We ran r2SCAN meta-GGA on amorphous Ni80P20 (remark: a learned potential made the glass) and found that its harmonic c$_{V}$ at 500 K is 0.451 kJ/(kg K) and its harmonic c$_{V}$ at 600 K is 0.457 kJ/(kg K).
We ran r2SCAN+rVV10 on melt-quenched amorphous Zn–Sn–W–O (22 at.% Zn, 13.4 at.% Sn, 3.9 at.% W and 60.6 at.% O) (remark: a learned potential made the glass) and found that its harmonic c$_{V}$ at 100 K is 0.187 kJ/(kg K), its harmonic c$_{V}$ at 150 K is 0.268 kJ/(kg K), its harmonic c$_{V}$ at 200 K is 0.329 kJ/(kg K), its harmonic c$_{V}$ at 250 K is 0.374 kJ/(kg K), its harmonic c$_{V}$ at 300 K is 0.408 kJ/(kg K) and its harmonic c$_{V}$ at 400 K is 0.450 kJ/(kg K).